SnSrF₆ in R-3m / HSE06 / calculated Eg 7.27 eV
CrMgP₂O₇ in P2₁/c / r²SCAN+U / net magnetization 0.00 μB per atom
Ni₆Ti₂Zr in P-1 / r²SCAN / average Zr Bader charge 1.47 e / average Ti Bader charge 1.38 e / average Ni Bader charge -0.70 e
SbSe6IF6 in P2/c, 121Sb Mössbauer spectrum / r²SCAN+rVV10 / Sb isomer shift relative to InSb 9.87 mm/s / quadrupolar coupling constant at the Sb nucleus -0.61 mm/s / Sb-site Vzz 1.40 ×10²¹ V/m² / asymmetry parameter of the electric field gradient at Sb 0.93
Mn₃Ta in R-3m / r²SCAN / product of resistivity and electron mean free path along the least favourable axis 34.1 ×10⁻¹⁶ Ω m²
GaZnBa₄ in P4/mmm / r²SCAN+rVV10 / atomic volume 42.7 A^3/atom
r-BS / r²SCAN+rVV10 / electron band mass 0.45 m0
TiZrSr₂O₆ in Fm-3m / r²SCAN / valence-band separation Ev1 − Ev2 0.00 eV